[LAK on r2SCAN geometries] melt-quenched amorphous InGaZnO4 (quench rate 3 K/ps), O atom (bonded to 2 In and 2 Ga; 3.98 Å from the defect) at interstitial H (charge -1; as a hydroxyl; nearest metals Ga at 2.4 Å, Ga at 2.4 Å, Zn at 2.5 Å, In at 3.1 Å and In at 3.2 Å) (remark: such values missed their lab check; a learned potential made the glass; metals trap two of the electrons, and in HSE06 such forms are almost never as stable as charge +1; includes a lasting rearrangement of the glass): quadrupole coupling C_Q of ¹⁷O = -2.13 MHz
[LAK on r2SCAN geometries] amorphous In-Ga-Zn oxide (In:Ga:Zn = 2:1:2), O atom (bonded to 4 In and 1 Zn; 3.86 Å from the defect) at an O vacancy (charge 0; the missing O was bonded to 2 Ga and 1 Zn; nearest metals Ga at 1.4 Å, Ga at 1.7 Å, Zn at 2.0 Å, Zn at 3.0 Å and In at 3.2 Å) (remark: such values missed their lab check; a learned potential made the glass): quadrupole coupling C_Q of ¹⁷O = 1.47 MHz
[r2SCAN meta-GGA] a-InGaZnO (In:Ga:Zn = 3:1:2), O atom (bonded to 2 In and 2 Zn; to 1 In and 2 Zn without the defect; 2.87 Å from the defect) at an O vacancy (charge +2; the missing O was bonded to 1 In, 1 Ga and 2 Zn; nearest metals Zn at 2.3 Å, In at 2.7 Å, Zn at 2.7 Å, Ga at 2.9 Å and Ga at 3.3 Å) (remark: such values missed their lab check; a learned potential made the glass): quadrupole coupling C_Q of ¹⁷O = 4.48 MHz, field-gradient asymmetry η = 0.59
[r2SCAN meta-GGA] a-InGaZnO (In:Ga:Zn = 2:1:1), O atom (bonded to 2 In, 1 Ga and 1 Zn; to 1 In, 1 Ga and 1 Zn without the defect; 2.77 Å from the defect) at an O vacancy (charge +2; the missing O was bonded to 1 In and 2 Ga; nearest metals Ga at 2.3 Å, In at 2.5 Å, Ga at 2.6 Å, In at 3.1 Å and In at 3.6 Å) (remark: such values missed their lab check; a learned potential made the glass): quadrupole coupling C_Q of ¹⁷O = 2.94 MHz, field-gradient asymmetry η = 0.83
[r2SCAN meta-GGA] a-InGaZnO (In:Ga:Zn = 1:1:2), O atom (bonded to 1 In and 2 Zn; to 1 In, 1 Ga and 1 Zn without the defect; 2.44 Å from the defect) at an O vacancy holding one H (charge -1; as H on metal; the missing O was bonded to 2 Ga and 1 Zn; nearest metals Ga at 1.6 Å, Zn at 2.0 Å, In at 3.0 Å, Zn at 3.2 Å and Zn at 3.4 Å) (remark: such values missed their lab check; a learned potential made the glass; it may ionize in a larger cell; metals trap two of the electrons, and in HSE06 such forms are almost never as stable as charge +1; includes a lasting rearrangement of the glass): quadrupole coupling C_Q of ¹⁷O = 5.76 MHz, field-gradient asymmetry η = 0.64
[HSE06 on r2SCAN geometries] amorphous In-Ga-Zn oxide (In:Ga:Zn = 3:1:1), O atom (bonded to 3 In; 3.24 Å from the defect) at interstitial H (charge +1; as a hydroxyl; nearest metals Ga at 2.6 Å, In at 2.6 Å, In at 2.6 Å, In at 3.0 Å and Zn at 3.2 Å) (remark: such values missed their lab check; a learned potential made the glass): quadrupole coupling C_Q of ¹⁷O = 5.18 MHz
[r2SCAN with semicore states] a-InGaZnO (In:Ga:Zn = 1:2:1), O atom (bonded to 2 In and 1 Ga at 1.83 to 2.09 Å), melt-quench model no. 1, without defects (remark: such values missed their lab check; a learned potential made the glass): quadrupole coupling C_Q of ¹⁷O = 5.21 MHz
[HSE06 on r2SCAN geometries] a-InGaZnO (In:Ga:Zn = 4:2:3), O atom (bonded to 1 In, 1 Ga and 2 Zn; 3.93 Å from the defect) at an O vacancy (charge +2; the missing O was bonded to 2 In, 1 Ga and 1 Zn; nearest metals Ga at 2.1 Å, In at 2.4 Å, In at 2.5 Å, Zn at 2.7 Å and In at 3.0 Å) (remark: such values missed their lab check; a learned potential made the glass): quadrupole coupling C_Q of ¹⁷O = 1.47 MHz
[HSE06 on r2SCAN geometries] amorphous In-Ga mixed oxide with a molar In-to-Ga ratio of 1:1, O atom (bonded to 2 In and 1 Ga at 1.90 to 2.12 Å), melt-quench model no. 1, without defects (remark: such values missed their lab check; a learned potential made the glass): quadrupole coupling C_Q of ¹⁷O = 4.87 MHz
[HSE06 on r2SCAN geometries] amorphous In-Ga mixed oxide with a molar In-to-Ga ratio of 3:1, O atom (bonded to 2 In and 1 Ga; 2.27 Å from the defect) at an O vacancy (charge 0; the missing O was bonded to 3 In and 1 Ga; nearest metals Ga at 1.5 Å, In at 1.8 Å, In at 2.4 Å, In at 3.3 Å and Ga at 3.3 Å) (remark: such values missed their lab check; a learned potential made the glass): quadrupole coupling C_Q of ¹⁷O = 6.01 MHz
[HSE06 on r2SCAN geometries] amorphous In-Ga-Zn oxide (In:Ga:Zn = 2:1:3), O atom (bonded to 1 In, 1 Ga and 2 Zn; to 2 In and 2 Zn without the defect; 2.94 Å from the defect) at interstitial H (charge +1; as a hydroxyl; nearest metals Zn at 2.3 Å, Zn at 2.3 Å, Zn at 2.7 Å, Zn at 2.7 Å and Ga at 2.8 Å) (remark: such values missed their lab check; a learned potential made the glass; the sign means little, as η is near 1): quadrupole coupling C_Q of ¹⁷O = -2.09 MHz
[r2SCAN meta-GGA] a-InGaZnO (In:Ga:Zn = 2:2:1), O atom (bonded to 3 In; 2.68 Å from the defect) at interstitial H (charge -1; as H on metal; nearest metals Zn at 1.6 Å, In at 2.1 Å, Ga at 2.7 Å, In at 2.8 Å and In at 3.3 Å) (remark: such values missed their lab check; a learned potential made the glass; usually not the lowest form at this charge; includes a lasting rearrangement of the glass): quadrupole coupling C_Q of ¹⁷O = 5.80 MHz, field-gradient asymmetry η = 0.22